Simulation summary

DFT (r2SCAN) run on Ta substituting for Ru at the Σ3 (112)[1-10] symmetric tilt grain boundary in RuAl with the CsCl structure, one solute per 0.87 nm² of GB, occupying the Ru site that is most compressed (remark: not checked against measurements; the host has moments that may be an artifact) finished: segregation energy from substitutional solution in the RuAl bulk (negative when the solute is bound) = 0.10 eV